{"compound": "melt-quenched amorphous InGaZnO4 (quench rate 270 K/ps)", "system": "O atom (neighbours In at 2.06 Å (which has 4 O), In at 2.09 Å (6 O), Zn at 2.14 Å (5 O); 3.47 Å from the defect) at an O vacancy holding one H (charge 0; as H on metal; the missing O was bonded to 1 In, 1 Ga and 1 Zn; nearest metals Zn at 1.7 Å, In at 2.1 Å, Ga at 2.5 Å, Zn at 3.2 Å and Zn at 3.5 Å)", "method": "HSE06 on r2SCAN geometries", "remark": "a learned potential made the glass; this form is never the stable one in HSE06", "spin-up minus spin-down s-electron count in the atomic PAW sphere [electrons]": 0.009, "p component of the local spin magnetization in the PAW sphere [electrons]": 0.119}